Calculations on a neutral Sr vacancy in SrCuF4 in I4/mcm (24-atom cell) with AM05 yield a total magnetization of the cell of 2 μ_B and a maximum site-projected spin moment of 0.365 μ_B.

Calculations on Ca(Co)^0 in double perovskite Ca2CoTeO6 (cell size N_atoms = 40) with AM05+U yield a total magnetization of the cell of 8.998 μ_B and a maximum site-projected spin moment of 2.773 μ_B.

With DFT-HSE06, we obtain for Au(Ni) in CoNi2Cu3Al6 in Cmmm, No. 65 (1 out of 4) (remark: doubtful) a total magnetization of the cell of 2.128 μ_B and a maximum site-projected spin moment of 1.456 μ_B.

Calculations on Ag(i)^0 in TiAgF6 in P-1, No. 2 (cell size N_atoms = 32) with DFT-PBEsol yield a total magnetization of the cell of 3 μ_B and a maximum site-projected spin moment of 0.512 μ_B.

Calculations on In(Sn) in SnGe2N4 in I-42d, No. 122 (1 out of 4) with DFT-PBEsol yield a total magnetization of the cell of 1 μ_B and a maximum site-projected spin moment of 0.076 μ_B.

With DFT-PBEsol, we obtain for Hf(W) (5-fold site) in triclinic La2W2O9 (1 out of 4) (remark: doubtful: the cell isn't fully relaxed) a total magnetization of the cell of 2 μ_B and a maximum site-projected spin moment of 0.440 μ_B.

With rVV10, we obtain for Be(N) in AgNCO in P21/m, No. 11 (1 out of 12) a total magnetization of the cell of 1 μ_B and a maximum site-projected spin moment of 0.080 μ_B.

With r2SCAN+rVV10, we obtain for N(O) (site 3 of 4) in ordered Sn0.25Ge0.75O2 in Pmmm, No. 47 (1 out of 32) a total magnetization of the cell of 1 μ_B and a maximum site-projected spin moment of 0.678 μ_B.

Calculations on B(Si) (site 1 of 2) in delta′-strontium metasilicate in P21/c, No. 14 (1 out of 8) with DFT-r2SCAN yield a total magnetization of the cell of 1 μ_B and a maximum site-projected spin moment of 0.376 μ_B.

Calculations on Va(Sc)^0 in ScSbO4 in I41md, No. 109 (cell size N_atoms = 24) with vdW-DF-cx yield a total magnetization of the cell of 2.985 μ_B and a maximum site-projected spin moment of 0.744 μ_B.

With DFT-r2SCAN, we obtain for F(i)^0 in CsHPtF6 in C2, No. 5 (cell size N_atoms = 36) a total magnetization of the cell of 1 μ_B and a maximum site-projected spin moment of 0.253 μ_B.

Calculations on Bi(Pt) in LT-TiPtGe (dopant: Bi, 12.5%) with DFT-r2SCAN yield a total magnetization of the cell of 2.996 μ_B and a maximum site-projected spin moment of 0.562 μ_B.

Calculations on Va(Al)^0 in Sc3InAl2N6 in P-3m1, No. 164 (cell size N_atoms = 48) with DFT-PBEsol (remark: doubtful: the moment doesn't fit the electron count, so bands are partly filled on this k-mesh) yield a total magnetization of the cell of 1.133 μ_B and a maximum site-projected spin moment of 0.131 μ_B.

Calculations on Sb(In) in Ni3In in P63/mmc, No. 194 (1 out of 6) with AM05 (remark: doubtful) yield a total magnetization of the cell of 0.802 μ_B.

Calculations on Ge(i)^0 in ordered Sn0.75Ge0.25O2 in Cm, No. 8 (cell size N_atoms = 36) with DFT-r2SCAN (remark: doubtful: the moment doesn't fit the electron count, so bands are partly filled on this k-mesh) yield a total magnetization of the cell of 0.741 μ_B and a maximum site-projected spin moment of 0.161 μ_B.

With DFT-PBEsol, we obtain for Va(Al)^0 (next to 4 As) in ordered Ga0.25Al0.75P0.25As0.75 in P3m1, No. 156 (cell size N_atoms = 32) (remark: doubtful: the moment doesn't fit the electron count, so bands are partly filled on this k-mesh) a total magnetization of the cell of 1.109 μ_B and a maximum site-projected spin moment of 0.190 μ_B.